Computed values

ZrSn3O8 (P2/m) | r2SCAN meta-GGA | V/N 12.3 Å³/atom
rhombohedral Pb4PtIr3O13 (No. 160) | r2SCAN meta-GGA | density 11.05 g cm⁻³ | decomposition energy (negative if stable) -5 meV/atom | cohesive energy per atom 4.66 eV atom⁻¹ | DOS at EF 0.30 per eV per atom
Cu3Fe4V6O24 (P-1) | r²SCAN+U | incompressibility 96 GPa
tetragonal SrCa2Br2F4 (No. 139) | r2SCAN meta-GGA | net spin moment 0.00 μB per atom